## H at an interstitial site in amorphous InGaZnO4 formed by cooling at 270 K/ps, mean of the samples
HSE06 (relaxed in HSE06) results
remark: a learned potential made the glass; not checked against measurements; the RPA puts such levels lower in energy
position of the (+1/-1) defect level below the bottom of the conduction band (energetically most favourable site for each charge, hydride centres only at -1): -0.80 eV